Relaxed structures from a DFT study of these cases:
- bulk wurtzite Al0.67Sc0.33N; ordered alloy with zigzag chains of the rarer cation, stress-free
- bulk rock-salt TiN; stress-free
- a shorted capacitor of wurtzite Al0.67Sc0.33N (0001) between Ti-ended TiN(111) electrodes; 8 cation planes thick, ordered alloy with zigzag chains of the rarer cation, rock-salt TiN strained to fit the film, single domain

They can include metastable forms, forms that only their symmetry keeps from distorting, and reference structures, such as a clean host or a free molecule. Many lattices were held, and may come from another functional. Learned potentials proposed many of the starting structures, and made any amorphous part.

A periodic stack of film and electrode (14 Al, 3 Ga, 36 N, 7 Sc and 16 Ti atoms), relaxed in r2SCAN+rVV10 with its third lattice vector free:
76
Lattice="5.6364 0 0 -2.8182 4.9051 0 -0.3101 -2.4281 29.8878" pbc="T T T"
N 2.961 1.85 1.749
N 0.145 3.064 1.751
N 5.49 0.004 2.099
Sc 1.982 0.004 2.213
Al -0.933 1.7 2.438
Al 1.885 3.213 2.44
N -1.017 1.81 4.297
N 1.802 3.105 4.298
N 2.07 0.005 4.414
Sc -0.023 0.005 4.723
Al 2.847 1.669 4.893
Al 0.029 3.245 4.893
N 2.914 1.774 6.771
N 0.095 3.141 6.77
N -0.121 0.005 6.908
Sc 1.943 0.005 7.298
Al -0.932 1.674 7.343
Al 1.885 3.241 7.342
N -1.006 1.774 9.225
N 1.811 3.142 9.225
N 2.025 0.005 9.477
Sc -0.07 0.005 9.8
Al 2.854 1.704 9.83
Al 0.035 3.212 9.833
N 2.946 1.817 11.701
N 0.128 3.099 11.707
N -0.14 0.006 11.991
Sc 2.003 0.008 12.158
Al -0.944 1.713 12.357
Al 1.878 3.202 12.357
N -1.02 1.815 14.248
N 1.806 3.099 14.248
N 2.088 0.01 14.255
Sc 0.007 0.007 14.556
Al 0.018 3.276 14.835
Al 2.835 1.641 14.852
Ga 0.019 0.006 17.3
Ga 0.019 3.274 17.38
Ga 2.833 1.643 17.554
N 1.417 -0.799 18.57
N 4.265 -0.809 18.574
N 0.014 1.622 18.57
Ti 0.027 0.009 19.879
Ti 2.844 -0.033 19.861
Ti -1.354 2.479 19.864
Ti 1.402 2.48 19.861
N 0.022 -1.636 21.085
N 2.841 -1.626 21.085
N -1.395 0.831 21.083
N 1.439 0.831 21.085
Ti 1.434 -0.81 22.318
Ti 4.245 -0.808 22.321
Ti 2.841 1.648 22.34
Ti 0.019 1.651 22.318
N 0.023 0.013 23.611
N 2.837 0.01 23.625
N -1.39 2.463 23.615
N 1.432 2.462 23.626
Ti 0.028 -1.629 24.906
Ti 2.831 -1.634 24.894
Ti -1.388 0.837 24.903
Ti 1.426 0.825 24.898
N 4.239 -0.805 26.118
N 2.84 1.677 26.132
N 1.447 -0.812 26.16
N 0.008 1.636 26.151
Ti 0.013 -0.011 27.324
Ti 2.853 0.079 27.33
Ti 1.418 2.468 27.317
Ti -1.376 2.465 27.396
N 1.405 0.689 28.949
N 4.231 -0.647 28.978
N -1.16 2.478 29.638
Al 2.479 -0.763 29.787
Al -0.346 0.808 29.79
Sc 2.407 2.476 29.812

A periodic stack of film and electrode (14 Al, 3 Ga, 36 N, 7 Sc and 16 Ti atoms), relaxed in r2SCAN+rVV10 with its third lattice vector free:
76
Lattice="5.6364 0 0 -2.8182 4.9051 0 0.5364 -2.309 30.0843" pbc="T T T"
Ga 2.735 4.816 0.062
N 2.917 1.795 1.664
N 0.084 3.114 1.835
N 5.48 -0.015 2.002
Sc 1.953 0.01 2.35
Al -0.968 1.669 2.417
Al 1.871 3.2 2.42
N -1.048 1.748 4.277
N 1.792 3.079 4.278
N 2.025 -0.026 4.441
Sc -0.07 -0.033 4.867
Al 2.824 1.647 4.946
Al 0.005 3.191 4.919
N 2.896 1.743 6.804
N 0.079 3.089 6.785
N -0.154 -0.035 6.959
Sc 1.933 -0.038 7.396
Al -0.958 1.645 7.445
Al 1.856 3.191 7.445
N -1.032 1.745 9.308
N 1.784 3.095 9.308
N 2.013 -0.033 9.487
Sc -0.073 -0.033 9.924
Al 2.823 1.65 9.958
Al 0.005 3.191 9.962
N 2.9 1.748 11.819
N 0.082 3.093 11.822
N -0.149 -0.032 12.021
Sc 1.948 -0.031 12.437
Al -0.962 1.658 12.481
Al 1.857 3.183 12.481
N -1.043 1.762 14.339
N 1.776 3.076 14.339
N 2.032 -0.033 14.534
Sc -0.078 -0.033 14.903
Al 2.827 1.653 15.01
Al 0.009 3.185 15.008
N 2.896 1.765 16.88
N 0.078 3.071 16.878
N -0.205 -0.032 16.957
Sc 1.894 -0.034 17.486
Al -0.959 1.621 17.524
Al 1.86 3.218 17.522
Ti 4.763 -0.046 20.06
Ti 0.499 2.43 20.102
Ti 3.304 2.394 20.097
Ti 1.918 -0.044 20.257
N 0.492 0.787 21.323
N 3.342 0.772 21.32
N -0.917 3.212 21.326
N 1.907 3.234 21.31
Ti 0.49 -0.86 22.569
Ti 3.325 -0.863 22.576
Ti -0.909 1.592 22.562
Ti 1.909 1.602 22.57
N 1.91 -0.04 23.86
N 4.725 -0.041 23.865
N 0.499 2.411 23.86
N 3.318 2.411 23.88
Ti 1.918 -1.674 25.147
Ti 4.713 -1.676 25.148
Ti 0.496 0.779 25.127
Ti 3.313 0.766 25.153
N 0.499 -0.862 26.363
N 3.314 -0.863 26.396
N -0.906 1.603 26.384
N 1.897 1.597 26.376
Ti 1.889 -0.039 27.617
Ti 4.743 -0.031 27.578
Ti 3.307 2.407 27.612
Ti 0.49 2.406 27.653
N 0.454 -0.857 29.06
N 1.952 1.596 29.078
N -1.007 1.538 29.178
Ga 3.425 -0.449 29.776
Ga 0.532 0.801 30.008
